DFT results

1. Mg₅NbO₆ (#12): AM05 (remark: doubtful: a missing or small moment may come from starting with too little spin, or none) density of states within about 0.4 eV of the Fermi energy 0.582 states/eV per atom
2. HfNiGe (#62): vdW-DF-cx density of states within about 0.4 eV of the Fermi energy 0.395 states/eV per atom
3. GaB₂N₂P (#156), in the AlB₂N₂P lattice: r2SCAN+D3(BJ) (remark: doubtful) density of states within about 0.4 eV of the Fermi energy 0.095 states/eV per atom
4. CoGaGe (#129): hybrid DFT (HSE06) density of states within about 0.4 eV of the Fermi energy 0.263 states/eV per atom, spin polarisation in the vicinity of the Fermi level -2.34 %, highest spin magnetic moment among all atomic sites 0.989 μB
5. Ta10SiGe (C2/m): MS1 density of states within about 0.4 eV of the Fermi energy 0.790 states/eV per atom
6. La₂Pt₄Zn₃Ag (#21): DFT (r2SCAN) density of states within about 0.4 eV of the Fermi energy 0.412 states/eV per atom, highest Γ-point phonon frequency of the simulation cell 195.8 1/cm, energy of mixing ΔE_mix (reference states: LaPt₂Zn₂ and LaPt₂Ag₂, both in space group I4/mmm) 7.348 meV/atom
7. Ga3N2As (P3m1), +1% biaxial strain in the (10-10) plane: DFT-PBEsol density of states within about 0.4 eV of the Fermi energy 0.162 states/eV per atom, E_strain 1.579 meV/atom, average of the two in-plane principal stresses (tension taken as positive) 1.945 GPa
8. Pt₃Ge₂ (#63): WC density of states within about 0.4 eV of the Fermi energy 0.391 states/eV per atom
9. TiMoHfC₃ (#156): hybrid DFT (HSE06) density of states within about 0.4 eV of the Fermi energy 0.253 states/eV per atom
10. Sc₂PdLi (#71): HISS density of states within about 0.4 eV of the Fermi energy 0.617 states/eV per atom
11. Nb₁₀SnPb (#12), under uniaxial strain of -2.25% in the [100] direction: hybrid DFT (HSE06) density of states within about 0.4 eV of the Fermi energy 0.632 states/eV per atom, E_strain 4.143 meV/atom, stress along the uniaxial loading direction (positive for tension) -3.025 GPa
12. HfZr₄TaN₆ (#156): DFT (LDA) density of states within about 0.4 eV of the Fermi energy 0.282 states/eV per atom